Formula & Symmetry & System & Functional & Remark & Result \\
\hline
PbGeSiN4 & Pm & - & PBE+D3(BJ) & doubtful & hole conductivity effective mass (directional harmonic mean) 1.527 m0 \\
Al2AsSb & R3m & +2.4% biaxial strain in the (10-10) plane & MACE-MPA-0+D3(BJ) (machine-learned potential) & - & energy relative to the unstrained structure 10.36 meV atom⁻¹; mean biaxial stress (tension positive) 2.644 GPa \\
Cr4MnFeB4 & P4/m & uniaxial strain ε = +0.75% along [001] & DFT-PBEsol & - & a 5.437 Å; c lattice constant 2.901 Å; density 7.010 g/cc; mean nearest-neighbor separation 2.021 Å; shortest B nearest-neighbour distance 1.802 Å; longest B–X distance (X = first-shell neighbor) 1.802 Å \\
Cu3Al & P4/mmm & - & DFT-PBEsol & - & density of states within about 0.2 eV of the Fermi energy 0.297 states/eV per atom; ⟨v_F⟩ 10.73 10⁵ m/s \\
LuSBr & Pmmn & - & DFT-PBE & - & calculated lowest direct bandgap 2.746 eV \\
TiNbCN & P4/mmm & - & DFT-PBE & - & E_form -1.08 eV/atom \\
AgIn2Au & Cmmm & - & DFT (LDA) & - & volume 20.1 Å3/atom \\
LuYO3 & P3m1 & in the unit cell of LaYO3 & WC & - & calculated E_gap 3.54 eV \\
AuCu2I3 & P3m1 & uniaxial ε_[11-20] = +2.4%, ε_⊥ = 0 & GLLB-SC & - & effective mass of electrons 0.14 m0 \\
Pd2Ni3 & Immm & magnetic ordering: ferromagnetic & WC & - & magnetic moment per atom 0.55 μB per atom \\
Se & Pbam & - & revPBE+D3(BJ) & doubtful & ⟨v_F⟩ 11.74 10⁵ m/s \\
HgZnSe2 & P3m1 & under biaxial strain of -0.8% in the (10-10) plane & DFT-HSE06 & - & calculated lowest direct bandgap 0.775 eV \\